Simulation summary

Au2SnBr6 [Fddd]
functional: r²SCAN+rVV10
magnetic moment: 0.00 μB per atom

AlCl3 (aluminum trichloride) [C2/m]
functional: r²SCAN+rVV10
magnetic moment: 0.00 μB per atom